aqueous-phase scission of the aluminum–nitrogen bond in Al(OH)$_2$(H$_2$O)-NHAl(OH)$_2$(H$_2$O) (a molecular model for AlN) by HCl, extra explicit H2O: 3, etchant: 1 mol/L, preassociated, pathway: metal binds incoming ligand first by ωB97M-V/C-PCM//B3LYP-D4 (remark: this method missed its lab check; the change with temperature is unreliable; the metal has fewer neighbors than in many solids, so may react far more easily than its film; the metal may hold too few waters; ωB97M-V's barriers on metals are below measured ones; forms with a further bridge, which can be much lower, were left out) -> log10 of the per-bond transition state theory rate in s⁻¹ at 80 °C with 1 M preformed etchant complex 6.7
scission of the Si–Si bond in the Si native oxide model cluster SiH(OSiH$_3$)$_2$-SiH$_3$ by aqueous HF$_2$⁻, plus 3 explicit H2O, etchant conc. 1 M, proceeding associatively by r²SCAN-D4/SMD//B3LYP-D4 (remark: this method missed its lab check; the change with temperature is unreliable; rough, as its top isn't a saddle) -> log10 of the pseudo-first-order Eyring rate constant per bond in s⁻¹ at 80 °C and 1 mol/L etchant 2.5
the aqueous cleavage of the Si-Ge bond of SiH-Ge at a corner of a ten-atom cage cut from silicon and capped with H, as on a (111) face, with Si elsewhere (a cluster model of SiGe) by OH⁻, 3 further explicit waters, etchant at 1 mol/L, direct path with no adduct by PBE0-D3(BJ)/SMD//B3LYP-D4 (remark: this method missed its lab check; the change with temperature is unreliable; ωB97M-V's barriers for Ge and SiGe are far above those from measured etch rates) -> log10 of the pseudo-first-order Eyring rate constant per bond in s⁻¹ at 80 °C and 1 mol/L etchant 3.2
cleavage by aqueous HF of the Si–N bond of Si(OH)$_2$-NH in cyclic Si(OH)$_2$NH(SiH$_2$NH)$_3$, a cluster model for silicon nitride, plus 3 explicit H2O, etchant conc. 1 M, proceeding associatively by LC-ωPBE-D3(BJ)/SMD//B3LYP-D4 (remark: this method missed its lab check; the change with temperature is unreliable; ωB97M-V's Si-N barriers are far below those from measured etch rates) -> log10 of the pseudo-first-order Eyring rate constant per bond in s⁻¹ at 80 °C and 1 mol/L etchant 4.6
the aqueous cleavage of the Si-N bond of Si(NHSiH3)(OH)2-NHSiH3 (a cluster model of silicon nitride) by H3PO4, 3 further explicit waters, etchant at 1 mol/L, associative path by r²SCAN-D4/SMD//B3LYP-D4 (remark: this method missed its lab check; the change with temperature is unreliable; ωB97M-V's Si-N barriers are far below those from measured etch rates) -> log10 of the pseudo-first-order Eyring rate constant per bond in s⁻¹ at 80 °C and 1 mol/L etchant 5.6, log10 of the pseudo-first-order Eyring rate constant per bond in s⁻¹ at 160 °C and 1 mol/L etchant 4.8
H$_3$O⁺-mediated Si–C bond hydrolysis in Si(OSiH$_3$)$_2$(OH)–CH$_3$ (low-k SiCOH cluster model) in aqueous solution, reactants plus 3 explicit H2O, etchant conc. 1 M, dissociative mechanism by LC-ωPBE-D3(BJ)/SMD//B3LYP-D4 (remark: this method missed its lab check; the change with temperature is unreliable; probably too high, as the hydronium must stay beside the bond) -> log10 of the pseudo-first-order Eyring rate constant per bond in s⁻¹ at 80 °C and 1 mol/L etchant -17.5, log10 of the pseudo-first-order Eyring rate constant per bond in s⁻¹ at 160 °C and 1 mol/L etchant -13.7
the aqueous oxidation of the Ge-Si bond of Ge(GeH3)(SiH3)(OH)-SiH3 (a cluster model of SiGe) by peracetic acid, 3 further explicit waters, etchant at 1 mol/L, multistep oxidation by LC-ωPBE-D3(BJ)/SMD//B3LYP-D4 (remark: this method missed its lab check; the change with temperature is unreliable; ωB97M-V's barriers for Ge and SiGe are far above those from measured etch rates) -> log10 of the pseudo-first-order Eyring rate constant per bond in s⁻¹ at 80 °C and 1 mol/L etchant -1.9
the aqueous oxidation of the Ge-Si bond of Ge(OSiH3)3-SiH3 (a cluster model of SiGe under its native oxide) by peracetic acid, 3 further explicit waters, etchant at 1 mol/L, multistep oxidation by ωB97M-V/C-PCM//B3LYP-D4 (remark: this method missed its lab check; the change with temperature is unreliable; ωB97M-V's barriers for Ge and SiGe are far above those from measured etch rates) -> log10 of the pseudo-first-order Eyring rate constant per bond in s⁻¹ at 80 °C and 1 mol/L etchant 2.5
aqueous-phase scission of the indium–oxygen bond in In(OH)F(H$_2$O)-OIn(OH)$_2$(H$_2$O) (a molecular model for In$_2$O$_3$) by HCl, extra explicit H2O: 3, etchant: 1 mol/L, preassociated, pathway: metal binds incoming ligand first by LC-ωPBE-D3(BJ)/SMD//B3LYP-D4 (remark: this method missed its lab check; the change with temperature is unreliable; the metal has fewer neighbors than in many solids, so may react far more easily than its film; the metal may hold too few waters; ωB97M-V's barriers on metals are below measured ones; forms with a further bridge, which can be much lower, were left out) -> log10 of the per-bond transition state theory rate in s⁻¹ at 80 °C with 1 M preformed etchant complex 6.4
aqueous cleavage of the Si-H bond of SiH-H on an edge of a ten-atom cage cut from silicon and capped with H, as on a (100) face (a cluster model of silicon) by water, +3 explicit H2O, pure H2O, direct, no adduct by LC-ωPBE-D3(BJ)/SMD//B3LYP-D4 (remark: this method missed its lab check; the change with temperature is unreliable) -> log10 of the Eyring rate constant per bond (s⁻¹) in pure water at 80 °C -8.4, log10 of the Eyring rate constant per bond (s⁻¹) in pure water at 160 °C -6.2
the aqueous cleavage of the Ga-O bond of Ga(OH)2(H2O)-OIn(OH)2(H2O) (a cluster model of an oxide of In, Ga, Zn or Sn, such as IGZO or ITO) by HF, 3 further explicit waters, etchant at 1 mol/L, a path on which the metal first binds the new group by PBE0-D3(BJ)/SMD//B3LYP-D4 (remark: this method missed its lab check; the change with temperature is unreliable; the metal has fewer neighbors than in many solids, so may react far more easily than its film; the metal may hold too few waters; ωB97M-V's barriers on metals are below measured ones; forms with a further bridge, which can be much lower, were left out) -> log10 of the pseudo-first-order Eyring rate constant per bond in s⁻¹ at 80 °C and 1 mol/L etchant 7.9
cleavage of the Si–C bond in Si(OH)F$_2$-CH$_3$, a molecular model of low-k organosilicate glass, by the HF$_2$⁻ ion in water, plus 3 explicit H2O, etchant conc. 1 M, proceeding associatively by DLPNO-CCSD(T)/CBS//B3LYP-D4 plus ωB97M-V/SMD solvation (remark: this method missed its lab check; the change with temperature is unreliable; B3LYP-D4 and ωB97M-V disagree, so the saddle may be misplaced) -> log10 of the pseudo-first-order Eyring rate constant per bond in s⁻¹ at 80 °C and 1 mol/L etchant -7.7
aqueous cleavage of the Ge-O bond of GeH2(SiH3)-OH (a cluster model of SiGe) by OH⁻, plus 3 explicit H2O, etchant conc. 1 M, proceeding associatively by r²SCAN-D4/SMD//B3LYP-D4 (remark: this method missed its lab check; the change with temperature is unreliable) -> log10 of the pseudo-first-order Eyring rate constant per bond in s⁻¹ at 80 °C and 1 mol/L etchant 6.5
aqueous cleavage of the Si-Si bond of Si(AsH2)(SiH3)(OH)-SiH3 (a cluster model of silicon with arsenic) by water, +3 explicit H2O, pure H2O, direct, no adduct by ωB97M-V/C-PCM//B3LYP-D4 (remark: this method missed its lab check; the change with temperature is unreliable) -> log10 of the Eyring rate constant per bond (s⁻¹) in pure water at 80 °C -6.3, log10 of the Eyring rate constant per bond (s⁻¹) in pure water at 160 °C -4.3
aqueous-phase rupture of the Si–O linkage by H$_3$PO$_4$ in Si(OH)$_3$-OAs(OH)$_2$ (a cluster mimicking oxide doped with arsenic), plus 3 explicit H2O, etchant conc. 1 M, proceeding associatively by r²SCAN-D4/SMD//B3LYP-D4 (remark: this method missed its lab check; the change with temperature is unreliable) -> log10 of the pseudo-first-order Eyring rate constant per bond in s⁻¹ at 80 °C and 1 mol/L etchant 2.5, log10 of the pseudo-first-order Eyring rate constant per bond in s⁻¹ at 160 °C and 1 mol/L etchant 2.3
oxidation of the Si-Si bond in the silicon cluster model SiH(SiH$_3$)$_2$-SiH$_3$ by H$_2$SO$_5$ in aqueous solution, extra explicit H2O: 3, etchant: 1 M and preassociated, oxidation: single-step by ωB97M-V/C-PCM//B3LYP-D4 (remark: this method missed its lab check; the change with temperature is unreliable; probably too high, as this functional overestimates saddles with a long O-O bond) -> log10 of the per-bond transition state theory rate in s⁻¹ at 80 °C with 1 M preformed etchant complex -9.8, log10 of the per-bond transition state theory rate in s⁻¹ at 130 °C with 1 M preformed etchant complex -8.1